Calculated properties

We ran PET-MAD-S 1.6 (machine-learned potential) on AlAs₃In₅NPSb (space group P1) and found that its compression modulus is 64 GPa.

When Al₂As₄BGa (space group P-42m) is calculated with PET-MAD-S 1.6 (machine-learned potential), the compression modulus is 78 GPa.

We ran DFT-PBE on ordered CdSe₀.₇₅S₀.₂₅ (space group P-43m) and found that its compression modulus is 49 GPa.

We ran DFT-PBEsol on Al₂As₃GaIn₃P₃ (space group Cm) and found that its compression modulus is 68 GPa.